Task: estimate the DFT (r2SCAN) result for eta-AuSn4 (space group Ccce, no. 68).
Answer: plasma frequency 5.35 eV, rms Fermi velocity 7.95 ×10⁵ m/s, resistivity times mean free path 15.0 ×10⁻¹⁶ Ω m², lowest plasma frequency 5.22 eV, highest plasma frequency 5.55 eV and resistivity times mean free path along best axis 13.5 ×10⁻¹⁶ Ω m²

Q: What does DFT (r2SCAN) give for ZrPd5P (space group P4/mmm, no. 123)?
A: The plasma frequency is 2.79 eV, the rms Fermi velocity is 3.63 ×10⁵ m/s, the resistivity times mean free path is 25.4 ×10⁻¹⁶ Ω m², the lowest plasma frequency is 2.73 eV, the highest plasma frequency is 2.82 eV and the resistivity times mean free path along best axis is 22.5 ×10⁻¹⁶ Ω m².

Task: estimate the DFT (r2SCAN) result for MgTa2Ru5B2 (space group P4/mbm).
Answer: plasma frequency 3.57 eV, rms Fermi velocity 3.52 ×10⁵ m/s, resistivity times mean free path 15.3 ×10⁻¹⁶ Ω m², lowest plasma frequency 2.63 eV, highest plasma frequency 4.95 eV and resistivity times mean free path along best axis 8.83 ×10⁻¹⁶ Ω m²

Q: What does DFT (r2SCAN) give for Zr5Sb (space group Cmmm, no. 65)?
A: The plasma frequency is 2.95 eV, the rms Fermi velocity is 2.51 ×10⁵ m/s, the resistivity times mean free path is 15.7 ×10⁻¹⁶ Ω m², the lowest plasma frequency is 2.70 eV, the highest plasma frequency is 3.21 eV and the resistivity times mean free path along best axis is 13.2 ×10⁻¹⁶ Ω m².

Q: What does DFT (r2SCAN) give for Rh3InSnS2 (space group R-3m)?
A: The plasma frequency is 1.47 eV, the rms Fermi velocity is 2.77 ×10⁵ m/s, the resistivity times mean free path is 84.0 ×10⁻¹⁶ Ω m², the lowest plasma frequency is 1.29 eV, the highest plasma frequency is 1.56 eV and the resistivity times mean free path along best axis is 76.9 ×10⁻¹⁶ Ω m².

Q: What does DFT (r2SCAN) give for SrCa3Cu2 (space group C2/m, no. 12)?
A: The plasma frequency is 3.23 eV, the rms Fermi velocity is 4.24 ×10⁵ m/s, the resistivity times mean free path is 21.4 ×10⁻¹⁶ Ω m², the lowest plasma frequency is 2.91 eV, the highest plasma frequency is 3.50 eV and the resistivity times mean free path along best axis is 18.6 ×10⁻¹⁶ Ω m².

Q: What does DFT (r2SCAN) give for ScNiRuAl (space group F-43m, no. 216)?
A: The plasma frequency is 2.60 eV, the rms Fermi velocity is 4.45 ×10⁵ m/s and the resistivity times mean free path is 36.3 ×10⁻¹⁶ Ω m².

Task: estimate the DFT (r2SCAN) result for V3Pd (space group Cmmm, no. 65).
Answer: plasma frequency 3.80 eV, rms Fermi velocity 3.03 ×10⁵ m/s, resistivity times mean free path 11.6 ×10⁻¹⁶ Ω m², lowest plasma frequency 3.07 eV, highest plasma frequency 4.22 eV and resistivity times mean free path along best axis 9.16 ×10⁻¹⁶ Ω m²